{"formula": "Sc2ZrPd", "sg": "P4/mmm", "case": "+1% biaxial strain in the (001) plane", "xc": "TASK", "average band velocity magnitude at EF [10⁵ m/s]": 3.345}
{"formula": "Co2Al2Si", "sg": "P-3m1", "xc": "MACE-MPA-0 (machine-learned potential)", "bulk elastic modulus [GPa]": 183}
{"formula": "alpha-O3SiSr", "sg": "C2/c, monoclinic", "case": "+2.4% uniaxial strain along [010], other dimensions held", "xc": "rigid-ion Morse (force field)", "energy difference ΔE with respect to the unstrained lattice [meV per atom]": 2.053, "uniaxial stress (tension positive) [GPa]": 1.735}
{"formula": "hafnium tantalum titanium silicide (Hf3Ta4TiSi4)", "sg": "Amm2, orthorhombic", "xc": "DFT-r2SCAN", "maximum first-shell bond length around tantalum [angstrom]": 3.341}
{"formula": "cesium manganese fluoride (Cs2MnF6)", "sg": "P-3m1, trigonal", "case": "+1% biaxial strain in the (0001) plane", "xc": "DFT-r2SCAN", "magnetization M [μ_B/atom]": 0.33}
{"formula": "Hf-Ta-W compound HfTa4W5", "sg": "P4/mmm, tetragonal", "case": "+3.6% shear strain between [100] and [001]", "xc": "r2SCAN+rVV10", "density of electronic states g(E) within roughly 0.2 eV on either side of the Fermi level [states/eV per atom]": 0.881}
{"formula": "BNaSe2", "sg": "I-42d, tetragonal", "case": "on the lattice of AgBSe2", "xc": "M08-HX", "theoretical band-gap energy [eV]": 5.41}
{"formula": "zirconium titanium niobium silicide (Zr2TiNbSi4)", "sg": "Pm, monoclinic", "xc": "DFT-r2SCAN", "volume [Å^3/atom]": 16.3}